First-principles data

* C4H12N6NiS2 (P2_1/c, #14): r2SCAN+rVV10 effective hole mass parallel to b 5.1 mₑ
* SrZnF4 (I4/mcm, #140): r2SCAN hole effective mass m_h* in the (001) plane 10 mₑ, effective hole mass along the crystallographic c axis 2.0 mₑ
* Cs3Ta2Ni3S8 (C2, #5): r2SCAN+rVV10 effective hole mass parallel to b 5.8 mₑ, effective mass of holes at an angle of 8° to [101] 7.7 mₑ, m_h* (22° from c) 26 mₑ
* PbCd2O4 (Pbam, #55): r2SCAN hole eff. mass (a direction) 1.2 mₑ, effective hole mass along the crystallographic c axis 3.0 mₑ, effective hole mass parallel to b 18 mₑ
* La4N2Te3 (C2/m, #12): r2SCAN+rVV10 effective hole mass parallel to b 0.74 mₑ, effective mass of holes at 10° to the ab-plane normal 0.87 mₑ, effective hole mass along a direction 10° from the a axis 1.9 mₑ
* ordered CuAlSe1.5S0.5 (C2, #5): r2SCAN effective mass of holes at 26° to the ab-plane normal 0.47 mₑ, effective hole mass parallel to b 1.3 mₑ, effective hole mass along a direction 26° from the a axis 2.7 mₑ
* NaLuO2 (R-3m): r2SCAN hole effective mass m_h* in the (001) plane 1.4 mₑ, effective hole mass along the crystallographic c axis 11 mₑ
* Na2AgPSe4 (I-4): r2SCAN+rVV10 hole effective mass m_h* in the (001) plane 0.88 mₑ, effective hole mass along the crystallographic c axis 2.3 mₑ
* CsYSe3O8 (P-1): r2SCAN effective mass of holes at an angle of 12° to [1−10] 3.1 mₑ, effective mass of holes at an angle of 10° to [11−1] 4.0 mₑ, effective mass of holes at an angle of 8° to [101] 15 mₑ
* YMnAlO5 (Pbam): r2SCAN+U effective hole mass parallel to b 2.5 mₑ, hole eff. mass (a direction) 4.0 mₑ, effective hole mass along the crystallographic c axis 16 mₑ
* RbAgLaCl5 (C2/c): r2SCAN+rVV10 hole effective mass at 3° from the a* axis 4.8 mₑ, effective hole mass parallel to b 9.6 mₑ, m_h* (3° from c) 11 mₑ
* Bi6MgO4(PO4)4 (P-1, #2): r2SCAN effective mass of holes at an angle of 9° to [111] 3.9 mₑ, m_h* (15° from b) 5.2 mₑ, effective mass of holes at an angle of 18° to [10−1] 7.1 mₑ